Simulation summary

| Crystal | Symmetry | Case | Theory | Result |
|---|---|---|---|---|
| Ti3MoCN | Imm2 | -3% uniaxial strain along [010] | r²SCAN | longest N–neighbour distance in the first coordination sphere 2.104 Å; avg. transverse strain ε$_{T}$ 0.704 % |
| monoclinic Sn$_{3}$Ge$_{2}$SiN$_{8}$ | Pm | under biaxial strain of +2% in the (001) plane | r²SCAN | longest N–neighbour distance in the first coordination sphere 2.103 Å; strain perpendicular to the (001) plane -1.961 % |